Simulation summary

CoNiGe2Si2 (space group R3m), Al substituting for Co, 1 in 4 / DFT-PBEsol / density of states within about 0.4 eV of the Fermi energy: 0.344 states/eV per atom
monoclinic Cl6Na3Sc (space group P2_1/c), (0 1 0)-oriented surface, slab thickness = 7.2 Å / DFT-PBE / surface energy σ: 0.2 J m-2
monoclinic N6Ti5V (space group C2/m), (1 0 0)-oriented surface, slab thickness = 18.8 Å / DFT-PBEsol / workfunction: 3.0 eV
hexagonal magnesium telluride (MgTe) (space group P6_3mc), (10-10)-oriented surface, slab thickness = 11.8 Å / LAK / electron affinity (EA): 3.3 eV